Computed values

formula	case	theory	remark	defect transition level (-1/-2) above EV of Si0.75Ge0.25 [eV]
Ge vacancy near the interface of SiO2 on relaxed Si0.75Ge0.25(001)	Si0.75Ge0.25 side of interface 1, d = 7.9 Å, NN = 1 Ge + 3 Si	HISS	one site in one model; not converged with the cell's size; the same calculation in HSE06 missed its lab check	1.18